formula & symmetry & case & method & electron band mass [m_0] \\
\hline
tellurium dibromide (TeBr2) & P42/mnm, no. 136 & - & r2SCAN+D4 & 0.48 \\
titanium orthosilicate (TiSiO4) & P2, no. 3 & -2.4% strain applied along the [010] axis & PBEsol+U & 1.89 \\